Calculated properties

HSE06+D3 gives monoclinic Mo2WSe6 (Cm, monoclinic) a lowest optical phonon at the zone centre (negative if imaginary) of 118.5 cm⁻¹.
PET-OMAD-S+D3(BJ) (machine-learned potential) gives tetragonal xenon difluoride (XeF2) (I4/mmm, tetragonal) a lowest optical phonon at the zone centre (negative if imaginary) of 119.1 cm⁻¹.
r2SCAN meta-GGA predicts that tetragonal Sc2ZnIn (P4/mmm, tetragonal) (shear strain of +6.75% between the [100] and [001] directions) has a lowest optical phonon at the zone centre (negative if imaginary) of 100.8 cm⁻¹.
DFT (PBEsol) gives tetragonal NaBTiO4 (I-4, tetragonal) a lowest optical phonon at the zone centre (negative if imaginary) of 121.8 cm⁻¹, a mean electronic relative permittivity of 3.280, a long-wavelength refractive index (mean over directions) of 1.811 and a birefringence (extraordinary less ordinary index) of -0.007.
DFT (PBEsol) gives rhombohedral ReAgF6 (R-3, rhombohedral) a lowest optical phonon at the zone centre (negative if imaginary) of 67.55 cm⁻¹.
CAM-B3LYP predicts that trigonal CaVZnF6 (P312, trigonal) has a lowest optical phonon at the zone centre (negative if imaginary) of 125.5 cm⁻¹.
r2SCAN meta-GGA predicts that orthorhombic IrPdO4 (Cmmm, orthorhombic) (biaxially strained by +1.5% in the (001) plane) has a lowest optical phonon at the zone centre (negative if imaginary) of -63.92 cm⁻¹.
r2SCAN meta-GGA gives orthorhombic YGe3 (Cmcm, orthorhombic) (uniaxial strain ε = -1% along [010]) a lowest optical phonon at the zone centre (negative if imaginary) of 54.89 cm⁻¹.
DFT (PBEsol) gives hexagonal Ba3BPO3 (P63/mmc, hexagonal) a lowest optical phonon at the zone centre (negative if imaginary) of 46.66 cm⁻¹, a mean lattice thermal conductivity at 300 K of 1.579 W/(m K) and a lattice thermal conductivity across the c axis at 300 K of 1.691 W/(m K).
r2SCAN meta-GGA gives cubic Ta2CrFe (Fm-3m, cubic) (biaxially strained by +1% in the (001) plane) a lowest optical phonon at the zone centre (negative if imaginary) of 166.3 cm⁻¹.
r2SCAN meta-GGA gives tetragonal Al2TeSe4 (I4/m, tetragonal) (biaxially strained by +1% in the (001) plane) a lowest optical phonon at the zone centre (negative if imaginary) of 89.27 cm⁻¹, a mean lattice thermal conductivity at 300 K of 4.166 W/(m K), a lattice thermal conductivity across the c axis at 300 K of 3.456 W/(m K), a lattice thermal conductivity along the c axis at 300 K of 5.587 W/(m K) and a mean lattice thermal conductivity at 300 K with a single isotope of each element of 4.253 W/(m K).
PET-MAD-S 1.6 (machine-learned potential) predicts that orthorhombic Rb4Br3I (Cmmm, orthorhombic) has a lowest optical phonon at the zone centre (negative if imaginary) of 29.73 cm⁻¹.
PET-MAD-S 1.6 (machine-learned potential) predicts that hexagonal Nb4B2SnGe (P-6m2, hexagonal) has a lowest optical phonon at the zone centre (negative if imaginary) of 96.65 cm⁻¹.
r2SCAN meta-GGA predicts that rhombohedral GaAl2B2Sb5 (R3m, rhombohedral) has a lowest optical phonon at the zone centre (negative if imaginary) of 40.02 cm⁻¹, a mean lattice thermal conductivity at 300 K of 21.26 W/(m K), a lattice thermal conductivity across the c axis at 300 K of 25.12 W/(m K) and a mean lattice thermal conductivity at 300 K with a single isotope of each element of 22.23 W/(m K).
r2SCAN meta-GGA gives rhombohedral In3Al2N2As3 (R3m, rhombohedral) a lowest optical phonon at the zone centre (negative if imaginary) of 33.12 cm⁻¹.
DFT-LDA gives tetragonal rhenium nitride tetrachloride (ReNCl4) (I4, tetragonal) (6 GPa) a lowest optical phonon at the zone centre (negative if imaginary) of 151.7 cm⁻¹.